First-principles data

PBE0-D3(BJ) on r2SCAN+rVV10 geometries gives the reaction Si-CH3 + HCl → Si-Cl + CH4 of one molecule with one Si-CH3 bond in organosilica glass (SiCOH) with Si:CH3 = 3:2 (model composition Si₂₇C₁₈O₄₅H₅₄) (attack at the Si of one SiO3C1 unit, 1.85 Å bond picked for low final-state energy, leaving C attached to 3 H and 1 Si at 111°, 111° and 111° to this bond) (remark: the same calculation in r2SCAN+rVV10 missed its lab check on reaction energies; the glass is a bond-switching model) a reaction energy ΔE (from the isolated molecule and bare glass, byproduct released as gas, negative if favorable) of -1.09 eV.